DFT results

the [Cd(C3H4N2)2(H2O)4]²⁺ complex in water (octahedral, singlet, ligand bound by 2 ring N, protonated at ring N ×2; ligand, in any protonation state: pyrazole) was studied in B3LYP-D4/C-PCM with 12 explicit outer waters, where its average Cd–N(ring) bond length equals 2.310 Å, its Cd–water bond distance (avg.) equals 2.382 Å, its number of hydrogen bonds accepted from the solute by outer-shell water molecules equals 10 and its number of solute–outer water hydrogen bonds with the solute as acceptor equals 3.